* InAgSr in Imm2, -1.5% biaxial strain in the (001) plane: DFT (r2SCAN) maximum first-shell bond length around silver 3.634 Å, perpendicular strain ε⊥ along the (001) normal 1.533 %
* Ag2Au3 in C2/m, at 8 GPa: DFT (r2SCAN) maximum first-shell bond length around silver 2.869 Å, volumetric change -5.094 %
* AgF2 in P21/c, +1% biaxial strain in the (001) plane: DFT (PBEsol) maximum first-shell bond length around silver 2.087 Å, perpendicular strain ε⊥ along the (001) normal -1.895 %
* IrAgCu3 in Cm, +2.4% biaxial strain in the (001) plane: DFT (r2SCAN) maximum first-shell bond length around silver 2.745 Å, perpendicular strain ε⊥ along the (001) normal -1.875 %
* Ag2GaBSSe3 in P1, -1% biaxial strain in the (001) plane: DFT (r2SCAN) maximum first-shell bond length around silver 2.748 Å, perpendicular strain ε⊥ along the (001) normal 1.485 %
* HgAg2GeSe3Te in Cm, at 3 GPa: DFT (r2SCAN) maximum first-shell bond length around silver 2.812 Å, volumetric change -7.213 %